First-principles data

Q: What does DFT-PBE give for La1 O3 Y1 (space group P3m1, trigonal) (remark: without LO-TO splitting)?
A: The top zone-centre optical mode is 479 1/cm.

When HfO2 (phase not stated) is measured, the formation enthalpy is -271.5 kcal/mol (298 K).
Task: estimate the r2SCAN+D3(BJ) result for anatase HfO2.
Answer: E_f -3.78 eV atom⁻¹